With r²SCAN+rVV10, we obtain for CsAuSe₂ (P4/mbm) a quadrupole coupling size (Au) of 267 MHz and a highest NQR line (Au) of 139 MHz. With r²SCAN+rVV10, we obtain for C12H10Cl2HgN4 (P-1) a field gradient Vzz (Hg) of -37.8 ×10²¹ V/m², a field gradient's asymmetry (Hg) of 0.29, a quadrupole coupling size (Hg) of 354 MHz and a highest NQR line (Hg) of 179 MHz. Calculations on CoAuSnSe₃ (Cmcm) with DFT (r2SCAN) yield a quadrupole coupling size (Au) of 430 MHz and a highest NQR line (Au) of 215 MHz. Calculations on SrIrSb (Pnma) with DFT (r2SCAN) yield a quadrupole coupling size (Ir) of 331 MHz and a highest NQR line (Ir) of 166 MHz. With r²SCAN + spin-orbit coupling, we obtain for Fe₄Ir (I4/m) a magnetic anisotropy constant of -5.51 MJ/m³ and a magnetic anisotropy energy of -0.54 meV per magnetic atom. Calculations on hole carriers in ordered MgTe₀.₈Se₀.₂ (P3m1) with r²SCAN + spin-orbit coupling yield a Seebeck coefficient at 300 K (doping 1e+18 per cm³) of 386 μV/K, a Seebeck coefficient at 300 K (doping 1e+19 per cm³) of 191 μV/K, a Seebeck coefficient at 300 K (doping 1e+20 per cm³) of 75 μV/K and a Seebeck coefficient at 300 K (doping 1e+21 per cm³) of 44 μV/K. With DFT (r2SCAN), we obtain for ZrMnCo2Ir2Al2 (P-4m2) a quadrupole coupling size (Mn) of 1.94 MHz, a highest NQR line (Mn) of 0.583 MHz and a field gradient's asymmetry (Co) of 0.15. With DFT (r2SCAN), we obtain for MnRhTeO₆ (P3̄1c) a spin wave stiffness of 259 meV Å² and an exchange stiffness of 4.1 pJ/m. With DFT (r2SCAN), we obtain for La₂Au₃Zn₅ (Ibam) a field gradient's asymmetry (La) of 0.06. With DFT (r2SCAN), we obtain for CuAlGeS₄ (I4̄) a rms displacement at 298 K (Cu, c) of 0.115 Å, a rms displacement at 298 K (Cu, perpendicular to c) of 0.120 Å, a rms displacement at 298 K (Al, c) of 0.092 Å, a rms displacement at 298 K (Al, perpendicular to c) of 0.091 Å, a rms displacement at 298 K (Ge, c) of 0.081 Å and a rms displacement at 298 K (Ge, perpendicular to c) of 0.092 Å. Calculations on antimony replacing tin (Sb_Sn) in Sn(SeO₃)₂ (P2₁/c) (growth conditions giving the lowest defect formation energy) with r²SCAN with HSE06 band edges yield a formation energy with Fermi level at valence band top (charge 0) of 0.98 eV. With r²SCAN+rVV10, we obtain for TeO₃ (C2/m) a rms displacement along one axis at 0 K (Te) of 0.032 Å and a rms displacement along one axis at 0 K (O) of 0.055 Å.